Simulation summary

Formula & Symmetry & System & observed & Theory & Result \\
\hline
Ag3Zn5Al3 & R3m, #160 & - & - & r²SCAN & V/N 15.6 Å³/atom \\
kesterite-type CuZn2InS4 & - & - & - & HSE06 & calculated VBM–CBM gap 2.02 eV \\
Fe3Pt & Fm-3m & - & - & r²SCAN & formation energy from the elements -0.18 eV per atom \\
Sr2Y3N4 & R-3m, #166 & - & - & PBEsol & bulk modulus B 72 GPa \\
LiNi8O9 & R-3, #148 & - & - & r²SCAN & calculated VBM–CBM gap 0.00 eV \\
LaMnSbO & P4/nmm, #129 & - & - & r²SCAN & modulus of rigidity (G) 37 GPa; Young's modulus of elasticity 92 GPa \\
In2Ga2GeO5N2 & P63mc & - & - & HSE06 & calculated smallest valence-to-conduction band separation at the same k-point 2.54 eV; calculated band gap including spin-orbit coupling 2.53 eV \\
Pd3Zn4 & Immm & - & - & r²SCAN & V/N 13.9 Å³/atom \\
SiS2 & P-4m2, #115 & - & SiS2 (Ibam): cohesive energy = 4.21 eV per atom (heats of formation); SiS2 (orthorhombic, Ibam): density = 2.04 g/cm³ & r2SCAN+rVV10 & ρ 2.42 g/cm^3; decomposition energy (negative if stable) 60 meV/atom; E_coh 4.35 eV per atom \\
ThMgAsN & R-3m, #166 & - & - & HSE06 & calculated VBM–CBM gap 2.03 eV \\
Be2GeO4 & Pmn2_1, #31 & - & - & r²SCAN & V/N 9.3 Å³/atom \\
Zr3Nb3O & Fd-3m, #227 & - & - & r²SCAN & V/N 17.8 Å³/atom \\
Ti5In3 & P63/mcm & (10-11) surface & - & r²SCAN & WF 3.99 eV \\
Zn3Ge2Te5 & R3m, #160 & - & - & r2SCAN+rVV10 & V/N 27.9 Å³/atom \\
La3BiO7 & Cmcm & temperature: 900, bands: hse06, carriers: electrons, doping: 19 & - & phonons at Γ and the response to a field (r2SCAN) & static permittivity entered in the AMSET transport calculation 32.8; effective polar phonon energy 49 meV \\
NiS2 & P-3m1, #164 & - & - & r2SCAN+rVV10, quasi-harmonic to first order & αL (directional avg., 300 K, r2SCAN+vdW) 8.7 ppm/K; linear thermal expansivity α averaged from 300 K to 1000 K using the r2SCAN meta-GGA 8.6 ppm/K; r2SCAN-calculated mean Grüneisen constant at 300 K 0.37; (∂P/∂T)_V at 300 K (r2SCAN) 0.86 MPa/K \\
GaGe & P-3m1, #164 & - & - & r²SCAN & transport spin polarisation Pt (negative for minority spin) 0.00 %; min. plasma freq. over all directions 2.98 eV; plasma frequency maximized over polarization directions 3.66 eV; ρλ 31.1 10⁻¹⁶ Ω m²; ρ × λ (best axis) 30.1 10⁻¹⁶ Ω m²; ρλ figure of merit along the least favorable axis 31.7 10⁻¹⁶ Ω m² \\
MoSi & P-6m2, #187 & - & - & r²SCAN & transport spin polarisation Pt (negative for minority spin) 0.00 %; min. plasma freq. over all directions 3.75 eV; plasma frequency maximized over polarization directions 4.11 eV; ρλ 16.3 10⁻¹⁶ Ω m²; ρ × λ (best axis) 13.4 10⁻¹⁶ Ω m²; ρλ figure of merit along the least favorable axis 18.3 10⁻¹⁶ Ω m² \\
ordered SnSe0.5S0.5 & Pmn2_1, #31 & - & - & r²SCAN & ρ 5.37 g/cm^3; decomposition energy (negative if stable) 4 meV/atom; E_coh 3.47 eV per atom \\
MgTi(BO3)2 & R-3, #148 & temperature: 300 & - & Boltzmann equation in r2SCAN+U & Tr(κph)/3 at 300 K from the phonon Boltzmann equation at the r2SCAN+U level 13.65 W/m·K; lattice thermal conductivity along the least conductive direction at 300 K (BTE, r2SCAN+U) 10.20 W/m·K; κ_lat anisotropy ratio (max/min) at 300 K from BTE calculations using r2SCAN with a Hubbard U correction 1.51; mean relative phonon linewidth at 300 K (BTE, r2SCAN+U) 0.95 %; relative contribution of phonon coherences to the lattice thermal conductivity at 300 K (BTE, r2SCAN+U) 2.47 % \\
Al8Hf3N12 & P31m, #157 & - & - & at 0 K, r2SCAN & largest clamped electro-optic coefficient 4.94 pm/V; maximum ratio of clamped n³r to the dielectric constant in the field direction 2.63 pm/V; maximum clamped electro-optic figure of merit n³r 61.6 pm/V \\
α-PbO2-type SnO2 & Pbcn, #60 & carriers: electrons & - & PBEsol, with HSE06's band energies & electron mobility along the highest-mobility axis (full matrix elements) 430 cm²/(V s); μ(m*_DOS/m0)^(3/2) for electrons 41 cm²/(V s); momentum relaxation time τm of electrons 52 fs; absolute value of the Seebeck coefficient S at n = 10¹⁸ cm⁻³ (n-type, same model) 250 μV/K; acoustic-phonon resistivity share ρac/ρ for electrons (nearest 5%) 0.00 %; electron density-of-states effective mass (HSE06) 0.22 m0 \\
Mg4Si3As6Te & R3, #146 & - & - & r2SCANh & formation energy from the elements -0.49 eV per atom \\
Ta6Te5 & Cmcm & - & - & rev-vdW-DF2 & V/N 27.3 Å³/atom \\